DFT results

SevenNet-0 (machine-learned potential) gives BaTiN2 (#129) a min. optical phonon freq. at Γ (imag. as negative) of 69.35 1/cm.

optB88-vdW gives CaPd3ZnAl (#10) a DOS within ~0.2 eV of EF of 0.358 states/eV per atom.

DFT (r2SCAN) gives ZrNb2Si2 (#127) a ρph(300 K) in the ab plane of 31.73 μΩ cm, an e-ph resistivity at 300 K (I ∥ c) of 19.61 μΩ cm, a dimensionless electron–phonon coupling λel-ph of 0.174 and a mean free path of electrons at 300 K of 12.23 nm.

DFT (r2SCAN) predicts that CdBe2S2Se (#44) has an average volume per atom of 18.3 Å³ per atom.